At the GGA-PBEsol level, the (10-11) face of rhombohedral CoRh4 in R-3m (film thickness 6.9 Å) shows a workfunction of 4.85 eV.
According to r²SCAN+SOC, a neutral Ag vacancy in Ba6AgN in R-3 (32-atom cell) has a DOS near E_F (about ±0.4 eV) of 1.130 states/eV per atom.
According to DFT-LDA, monoclinic Ni4TiZrHfP4 in Pm (remark: doubtful: the average over energy may be far from the value at the Fermi level itself, and can even change the other way) has a DOS near E_F (about ±0.4 eV) of 0.400 states/eV per atom.
According to GGA-PBEsol, monoclinic CuSr2F8 in C2/m has a cell volume per atom of 15.2 Å³/atom.
At the GGA-PBEsol level, palladium on the platinum site in a sheet of PtSe4 (substituted fraction x = 1/4) shows a workfunction of 4.97 eV.
According to r²SCAN, monoclinic Al8Co2Rh4PtRu in P2/m has a DOS near E_F (about ±0.4 eV) of 0.356 states/eV per atom.
According to r²SCAN, the (100) face of tetragonal Ba2Ca2SbBiS in I4mm (film thickness 13.0 Å) has a workfunction of 2.76 eV.
According to WC, arsenic on the oxygen site (next to 1 Si) in sillimanite (Al2SiO5) in Pnma (substituted fraction x = 1/20) has a total spin magnetic moment of the cell of 1 μ_B and a largest single-site spin moment (m_max) of 0.283 μ_B.
At the r²SCAN level, the (11-20) face of rhombohedral Mo2VC2 in R-3m (film thickness 7.4 Å) shows a workfunction of 4.06 eV.
At the HSE level, a neutral H interstitial in Ti4MnSe8 in I-4m2 (26-atom cell) shows a DOS near E_F (about ±0.4 eV) of 0.078 states/eV per atom, a spin polarization ratio near the Fermi energy of 69.60 %, a total spin magnetic moment of the cell of 13 μ_B and a largest single-site spin moment (m_max) of 4.352 μ_B.
According to GGA-PBEsol, a neutral missing niobium atom in tetragonal Cu4Nb4TaSi4 in I4/m (relative to the pure elements, supercell of 26 atoms) has an E_form of 3.74 eV.
At the BEEF-vdW level, a neutral missing indium atom (site 4 of 6) in monoclinic In6PAs2Sb3 in Cm (relative to the pure elements, supercell of 24 atoms) (remark: doubtful: it includes the strain energy of another functional's geometry) shows an E_form of 2.33 eV.
At the HSE level, orthorhombic FeSc3C3 in Cmcm shows a DOS near E_F (about ±0.4 eV) of 0.220 states/eV per atom, a spin polarization ratio near the Fermi energy of 56.64 % and a largest single-site spin moment (m_max) of 2.594 μ_B.
According to OFR2, orthorhombic NbHf2TiO8 in Cmm2 has a DOS near E_F (about ±0.4 eV) of 0.302 states/eV per atom, a spin polarization ratio near the Fermi energy of 64.26 % and a largest single-site spin moment (m_max) of 0.553 μ_B.
At the HSE level, the (11-20) face of trigonal TiLiCsF6 in P312 (film thickness 10.6 Å) shows an electron affinity (EA) of 3.59 eV.
According to GGA-PBEsol, SiC3O8 in C2 has a cell volume per atom of 10.0 Å³/atom.
According to N12, Mg3ZnW4N8 in C2/m (remark: doubtful: it includes the strain energy of another functional's geometry) has a formation energy referenced to the P63/mmc phases of MgWN2 and ZnWN2 of -0.773 meV per atom.
According to PET-OMat-S (machine-learned potential), the (110) face of tetragonal Ir3Sc2Y in P4/mmm (film thickness 6.8 Å) has a surface energy of 1.55 J/m2.
At the r²SCAN+D3(BJ) level, silicon on the nitrogen site in monoclinic H6NC2OCl in P21/m (substituted fraction x = 1/4) shows a mean distance between the dopant and its 2 nearest neighbours of 1.468 Å and a per-atom volume change ΔV/V_0 of 12.85 %.
According to WC, the (110) face of cubic MgLiN in F-43m (film thickness 8.8 Å) has an ionisation energy of 3.77 eV.
At the HSE level, tin on the aluminum site in orthorhombic AlY3C3 in Pmma (substituted fraction x = 1/4) shows a DOS near E_F (about ±0.4 eV) of 0.243 states/eV per atom.
At the GGA-PBEsol level, the (100) face of tetragonal Cu2DySi2 in I4/mmm (film thickness 5.9 Å) shows an average nearest-neighbor distance ⟨d_NN⟩ of 2.457 Å, a vertical distance between the film's topmost and bottommost nuclei of 4.204 Å and a minimum interatomic distance of 2.308 Å.
According to r²SCAN, Ge substituting for Mg in MgC2 in P42/mnm (1 in 16) has a ΔE_sub of 4.61 eV.
At the r²SCAN level, the (11-20) face of rhombohedral In5NAs3Sb in R3m (film thickness 4.2 Å) shows a theoretical bandgap of 1.73 eV.
According to r²SCAN, rhombohedral Mo2O3 in R-3c has a ΔE_f of -1.91 eV per atom.
According to HSE, the (110) face of orthorhombic MgBaH4 in Cmcm (film thickness 3.9 Å) has an ionisation energy of 5.23 eV.
At the HSE level, orthorhombic Al4RhCoIr in Amm2 shows a cell volume per atom of 14.0 Å³/atom.
At the GW (G₀W₀@HSE06) level, rhombohedral Ba2NCl in R-3m shows a theoretical largest eigenvalue gap in the neighborhood of the Fermi level of 2.196 eV and a theoretical energy gap between occupied and unoccupied states of 2.196 eV.
According to r²SCAN+rVV10, orthorhombic CuPd2V in Fmmm has a DOS near E_F (about ±0.4 eV) of 0.669 states/eV per atom and a largest single-site spin moment (m_max) of 1.867 μ_B.
According to HSE, a 2D sheet of monoclinic SnNiTiS3 in P21/m (3-layer stack) (remark: doubtful) has a workfunction of 4.01 eV.
According to DFT-LDA, antimony on the tin site in orthorhombic Sn2Cd3MgO8 in Imm2 (substituted fraction x = 1/4) (remark: doubtful: it includes the strain energy of another functional's geometry) has a ΔE_sub of 1.25 eV.
According to HSE, monoclinic Ga9InZn11Cu3La6 in P2 (remark: doubtful: the average over energy may be far from the value at the Fermi level itself, and can even change the other way) has a DOS near E_F (about ±0.4 eV) of 0.335 states/eV per atom.